We ran B2GP-PLYP-D3(BJ)//ωB97X-D3(BJ) on the gas-phase ion-pair formation e⁻ + Nb(NtBu)F → NbF⁻ + NtBu⁺ (rearranged) + e⁻ (remark: not checked against measurements; a ground state's spin is unsure) and found that its thermochemical threshold energy at 0 K is 10.88 eV. When the gas-phase dissociative electron attachment e⁻ + As(OMe) → As⁻ + OCH3 is calculated with r2SCAN-D4//ωB97X-D3(BJ) (remark: not checked against measurements), the thermochemical threshold energy at 0 K is 1.80 eV. When the gas-phase ion-pair formation e⁻ + SiMeCl → SiMe⁺ + Cl⁻ + e⁻ is calculated with PBE0-D3(BJ)//ωB97X-D3(BJ) (remark: not checked against measurements), the thermochemical threshold energy at 0 K is 8.07 eV. When the dissociative attachment process e + NFCl → Cl + NF⁻ in the gas phase is calculated with PBE0-D3(BJ)//ωB97X-D3(BJ) (remark: not checked against measurements), the thermochemical threshold energy at 0 K is 1.99 eV. When the gas-phase dissociative ionization e⁻ + NHMe → CH3 + NH⁺ + 2 e⁻ (parent molecule: methylaminyl radical) is calculated with r2SCAN-D4//ωB97X-D3(BJ) (remark: not checked against measurements; a ground state's spin is unsure), the thermochemical threshold energy at 0 K is 16.85 eV. We ran ωB97M-V//ωB97X-D3(BJ) on the gas-phase ion-pair process e⁻ + ReO3(OH) → ReO3⁺ + OH⁻ + e⁻ (remark: not checked against measurements; unsure, as CCSD(T) disagrees) and found that its thermochemical threshold energy at 0 K is 13.55 eV. We ran r2SCAN-D4//ωB97X-D3(BJ) on the gas-phase reaction e + Zr(OH)4 → OH⁺ + Zr(OH)3 + 2e (remark: not checked against measurements) and found that its thermochemical threshold energy at 0 K is 18.23 eV. We ran PBE0-D3(BJ)//ωB97X-D3(BJ) on the gas-phase dissociative ionization e⁻ + IrMe(CO) → Ir(CO)⁺ + CH3 + 2 e⁻ (remark: not checked against measurements; includes a large, rough spin-orbit shift) and found that its thermochemical threshold energy at 0 K is 10.95 eV. We ran PBE0-D3(BJ)//ωB97X-D3(BJ) on the gas-phase dissociative electron attachment e⁻ + GeMe4 → GeMe3⁻ + CH3 (remark: not checked against measurements) and found that its thermochemical threshold energy at 0 K is 2.24 eV. We ran ωB97M-V//ωB97X-D3(BJ) on dissociative electron attachment to gas-phase SiCl3(OH) yielding Cl⁻ and SiCl2(OH) (remark: not checked against measurements) and found that its thermochemical threshold energy at 0 K is 1.28 eV. When the gas-phase dissociative ionization e⁻ + SiF2I2 → SiF2I + I⁺ + 2 e⁻ is calculated with PBE0-D3(BJ)//ωB97X-D3(BJ) (remark: not checked against measurements), the thermochemical threshold energy at 0 K is 13.50 eV. When the gas-phase dissociative ionization e⁻ + CuO → Cu + O⁺ + 2 e⁻ is calculated with ωB97M-V//ωB97X-D3(BJ) (remark: not checked against measurements), the thermochemical threshold energy at 0 K is 16.63 eV. When the dissociative attachment process e + P(O)H2 → H + P(O)H⁻ in the gas phase is calculated with CCSD(T)//ωB97X-D3(BJ) (remark: not checked against measurements), the thermochemical threshold energy at 0 K is 1.01 eV. When the gas-phase dissociative ionization e⁻ + WH2Cl2 → WH2Cl + Cl⁺ + 2 e⁻ is calculated with PBE0-D3(BJ)//ωB97X-D3(BJ) (remark: not checked against measurements), the thermochemical threshold energy at 0 K is 17.41 eV. We ran B2GP-PLYP-D3(BJ)//ωB97X-D3(BJ) on the gas-phase dissociative electron attachment e⁻ + GaMe2(SMe) → GaMe(SMe)⁻ + CH3 (remark: not checked against measurements) and found that its thermochemical threshold energy at 0 K is 1.55 eV. We ran CCSD(T)//ωB97X-D3(BJ) on the gas-phase ion-pair formation e⁻ + MgH(OiPr) → MgH⁻ + OiPr⁺ (rearranged) + e⁻ (remark: not checked against measurements) and found that its thermochemical threshold energy at 0 K is 9.16 eV. We ran r2SCAN-D4//ωB97X-D3(BJ) on the gas-phase dissociative electron attachment e⁻ + Ti(NH2)(NMe2)2 → Ti(NMe2)2 + NH2⁻ (remark: not checked against measurements) and found that its thermochemical threshold energy at 0 K is 3.44 eV. When the gas-phase ion-pair formation e⁻ + CF2 → CF⁺ + F⁻ + e⁻ is calculated with r2SCAN-D4//ωB97X-D3(BJ) (remark: not checked against measurements), the thermochemical threshold energy at 0 K is 11.44 eV. We ran r2SCAN-D4//ωB97X-D3(BJ) on the reaction Ru(CO)2(PF3)(g) + e⁻ → Ru(CO)2⁻(g) + PF3(g) (remark: not checked against measurements) and found that its thermochemical threshold energy at 0 K is 0.23 eV. When the gas-phase ion-pair formation e⁻ + Al(MeCp)Me → AlMe⁺ + MeCp⁻ + e⁻ is calculated with r2SCAN-D4//ωB97X-D3(BJ) (remark: not checked against measurements), the thermochemical threshold energy at 0 K is 8.19 eV. When the gas-phase dissociative ionization e⁻ + tBuNHNH2 → tBu⁺ + N2H3 + 2 e⁻ (parent molecule: tert-butylhydrazine) is calculated with ωB97M-V//ωB97X-D3(BJ), the thermochemical threshold energy at 0 K is 9.34 eV. When the gas-phase ion-pair formation e⁻ + SiMe3(iBu) → SiMe3⁻ + iBu⁺ (rearranged) + e⁻ is calculated with PBE0-D3(BJ)//ωB97X-D3(BJ) (remark: not checked against measurements), the thermochemical threshold energy at 0 K is 9.33 eV. We ran r2SCAN-D4//ωB97X-D3(BJ) on the gas-phase ion-pair formation e⁻ + InH2(hmds) → InH2⁺ + hmds⁻ + e⁻ (hmds: bis(trimethylsilyl)amido) (remark: not checked against measurements) and found that its thermochemical threshold energy at 0 K is 7.60 eV. When the process Si2H5Cl(g) + e⁻ → Si2H5(g) + Cl⁺(g) + 2e⁻ (parent molecule: chlorodisilane) is calculated with B2GP-PLYP-D3(BJ)//ωB97X-D3(BJ) (remark: not checked against measurements), the thermochemical threshold energy at 0 K is 17.34 eV. When the gas-phase ion-pair formation e⁻ + SbH2(vinyl) → SbH(vinyl)⁺ + H⁻ + e⁻ is calculated with B2GP-PLYP-D3(BJ)//ωB97X-D3(BJ) (remark: not checked against measurements), the thermochemical threshold energy at 0 K is 9.85 eV. When the gas-phase dissociative electron attachment e⁻ + Ge(OAc)2 → Ge(OAc) + OAc⁻ is calculated with ωB97M-V//ωB97X-D3(BJ) (remark: not checked against measurements), the thermochemical threshold energy at 0 K is 1.02 eV. We ran CCSD(T)//ωB97X-D3(BJ) on dissociative electron attachment to gas-phase BF2Cl yielding F⁻ and BFCl (remark: not checked against measurements) and found that its thermochemical threshold energy at 0 K is 3.89 eV. When dissociative ionization of gaseous SiF3(NH2) to SiF3⁺ + NH2 + 2e⁻ by electron impact is calculated with ωB97M-V//ωB97X-D3(BJ) (remark: not checked against measurements), the thermochemical threshold energy at 0 K is 14.15 eV. When the gas-phase dissociative ionization e⁻ + CFBrI2 → CFI2⁺ + Br + 2 e⁻ is calculated with PBE0-D3(BJ)//ωB97X-D3(BJ), the thermochemical threshold energy at 0 K is 10.08 eV. We ran r2SCAN-D4//ωB97X-D3(BJ) on the gas-phase dissociative electron attachment e⁻ + HfF2(NH2) → HfF(NH2) + F⁻ (remark: not checked against measurements; the spin-orbit correction may lower a closed shell slightly too much) and found that its thermochemical threshold energy at 0 K is 3.74 eV. We ran PBE0-D3(BJ)//ωB97X-D3(BJ) on dissociative electron ionisation of an isolated ScCl3(C2H4) molecule into ScCl2(C2H4)⁺, atomic chlorine and 2 outgoing electrons (remark: not checked against measurements) and found that its thermochemical threshold energy at 0 K is 11.57 eV. When the gas-phase ion-pair formation e⁻ + LaCl3(AsH3) → LaCl3⁻ + AsH3⁺ + e⁻ is calculated with r2SCAN-D4//ωB97X-D3(BJ) (remark: not checked against measurements), the thermochemical threshold energy at 0 K is 8.77 eV.